compound & space group & system & expt. & functional & remark & result \\
\hline
Mg4P6N12S & I-43m & S vacancy & - & r2SCAN with HSE06 band edges & further charges may be stable & ε(2-/-) − E$_v$ 5.94 eV; E$_c$ − ε(2-/-) 0.41 eV \\
orthorhombic SnMgN$_2$ & Pna2$_1$ & aluminum-for-tin substitution & - & r2SCAN with HSE06 band edges & further charges may be stable & acceptor ionization energy (-/0) 0.67 eV; E$_c$ − ε(-/0) 1.60 eV \\
GaF3 & R-3c & Ce on Ga's site & - & HSE06 & - & ε(0/+) − E$_v$ 4.45 eV; donor ionization energy (0/+) 3.29 eV \\
θ-Al$_2$O$_3$ & - & complex formed by a gallium-for-aluminum substitution and a magnesium-for-aluminum substitution & - & PBE0 & - & ε(0/+) − E$_v$ 0.56 eV; acceptor ionization energy (-/0) 0.96 eV \\
monoclinic ZnCa$_5$O$_6$ & C2/m & zinc interstitial & - & HSE06 & further charges may be stable & ε(+/2+) − E$_v$ 3.55 eV; E$_c$ − ε(+/2+) 1.60 eV; ε(0/+) − E$_v$ 3.85 eV; donor ionization energy (0/+) 1.29 eV \\
tetragonal CdAg$_2$SiSe$_4$ & I$\bar{4}$2m & selenium on the silicon site & - & r2SCAN+rVV10 with HSE06 band edges & further charges may be stable & acceptor ionization energy (-/0) 1.22 eV; E$_c$ − ε(-/0) 0.18 eV; ε(2-/-) − E$_v$ 1.33 eV; E$_c$ − ε(2-/-) 0.07 eV \\
rhombohedral CaCN$_2$ & R$\bar{3}$m & interstitial hydrogen atom & - & HSE06 & - & ε(-/+) − E$_v$ 2.76 eV; E$_c$ − ε(-/+) 2.06 eV \\
rhombohedral BaHfB$_2$O$_6$ & R$\bar{3}$c & hafnium on the barium site & - & HSE06 & - & ε(+/2+) − E$_v$ 4.15 eV; E$_c$ − ε(+/2+) 2.44 eV; ε(0/+) − E$_v$ 4.68 eV; donor ionization energy (0/+) 1.91 eV; acceptor ionization energy (-/0) 5.27 eV; E$_c$ − ε(-/0) 1.33 eV \\
Bi2SiO5 & Cmc21 & Pb on Bi's site & - & HSE06 & - & ε(-/+) − E$_v$ 1.02 eV; E$_c$ − ε(-/+) 3.00 eV \\
beta-CuSCN & P6$_3$mc & nitrogen on the sulfur site & - & HSE06 & - & acceptor ionization energy (-/0) 0.80 eV; E$_c$ − ε(-/0) 2.40 eV \\
alpha-Mg$_3$Sb$_2$ & - & aluminum-for-magnesium substitution, site 2d at 1/3 2/3 0.37 & - & HSE06 & - & ε(0/+) − E$_v$ 0.62 eV; donor ionization energy (0/+) 0.00 eV \\
monoclinic W$_2$InCuO$_8$ & C2/c & copper on the indium site & - & r2SCAN with HSE06 band edges & further charges may be stable & ε(2-/-) − E$_v$ 0.51 eV; E$_c$ − ε(2-/-) 1.17 eV \\
monoclinic P$_2$Te$_2$O$_9$ & Cc & carbon-for-oxygen substitution, site 4a at 0.07 0.09 0.17 & - & HSE06 & further charges may be stable & ε(3+/4+) − E$_v$ 1.49 eV; E$_c$ − ε(3+/4+) 3.58 eV; ε(2+/3+) − E$_v$ 1.68 eV; E$_c$ − ε(2+/3+) 3.39 eV; ε(-/2+) − E$_v$ 2.69 eV; E$_c$ − ε(-/2+) 2.38 eV \\
orthorhombic ordered Hg$_{0.5}$Cd$_{0.5}$S & Pmn2$_1$ & fluorine-for-sulfur substitution, site 2a at 0 0.42 0.12 & - & r2SCAN+rVV10 with HSE06 band edges & - & ε(0/+) − E$_v$ 1.23 eV; donor ionization energy (0/+) 0.01 eV \\
tetragonal PdBaTe & I4$_1$md & interstitial hydrogen atom & - & DD-RSH-CAM & further charges may be stable & ε(-/+) − E$_v$ 0.04 eV; E$_c$ − ε(-/+) 1.09 eV \\
monoclinic C$_{12}$H$_{16}$CaK$_2$N$_{12}$O$_{16}$ & C2/m & vacant oxygen site, site 4h at 0 0.39 0.5 & - & r2SCAN+rVV10 with HSE06 band edges & further charges may be stable & ε(+/2+) − E$_v$ 1.16 eV; E$_c$ − ε(+/2+) 5.04 eV; ε(0/+) − E$_v$ 1.48 eV; donor ionization energy (0/+) 4.72 eV; acceptor ionization energy (-/0) 5.60 eV; E$_c$ − ε(-/0) 0.60 eV \\
Ca2MgWO6 & P21/c & W on Mg's site & - & HSE06 & - & ε(3+/4+) − E$_v$ 3.45 eV; E$_c$ − ε(3+/4+) 1.40 eV; ε(2+/3+) − E$_v$ 3.72 eV; E$_c$ − ε(2+/3+) 1.12 eV; ε(+/2+) − E$_v$ 3.89 eV; E$_c$ − ε(+/2+) 0.96 eV \\
hexagonal Sr$_3$BO$_3$P & P6$_3$/mmc & beryllium-for-boron substitution & - & r2SCAN with HSE06 band edges & further charges may be stable & acceptor ionization energy (-/0) 0.43 eV; E$_c$ − ε(-/0) 2.48 eV \\
perovskite SnSrO$_3$ & Pnma & interstitial hydrogen atom & - & HSE06 & - & ε(0/+) − E$_v$ 3.51 eV; donor ionization energy (0/+) 0.02 eV \\
monoclinic Cd$_3$Te$_2$Se & Cc & vanadium-for-cadmium substitution, site 4a at 0 0.08 0 & - & r2SCAN+rVV10 with HSE06 band edges & - & ε(0/+) − E$_v$ 0.91 eV; donor ionization energy (0/+) 0.55 eV \\
RbZn(HSeO3)2Cl & P2/c & O vacancy, site 4g at 0.03 0.22 0.93 & - & r2SCAN with HSE06 band edges & further charges may be stable & ε(+/2+) − E$_v$ 1.68 eV; E$_c$ − ε(+/2+) 4.22 eV; ε(0/+) − E$_v$ 2.16 eV; donor ionization energy (0/+) 3.74 eV \\
8H-ZnS & P6$_3$mc & iron-for-zinc substitution, site 2b at 1/3 2/3 0.12 & ZnS (phase not stated): defect level above the valence band 1.75 eV (for Fe, single donor (0/+)) & r2SCAN with HSE06 band edges & - & ε(0/+) − E$_v$ 1.10 eV; donor ionization energy (0/+) 2.29 eV; acceptor ionization energy (-/0) 2.88 eV; E$_c$ − ε(-/0) 0.51 eV \\
Li3P7 & P212121 & C on P's site, site 4a at 0.03 0.93 0.23 & - & HSE06 & - & ε(-/+) − E$_v$ 0.61 eV; E$_c$ − ε(-/+) 1.93 eV \\
rhombohedral InSc$_3$S$_6$ & R3 & nitrogen-for-sulfur substitution, site 9b at 0.0 0.69 0.6 & - & HSE06 & further charges may be stable & ε(+/3+) − E$_v$ 0.46 eV; E$_c$ − ε(+/3+) 1.95 eV; ε(-/+) − E$_v$ 0.61 eV; E$_c$ − ε(-/+) 1.80 eV \\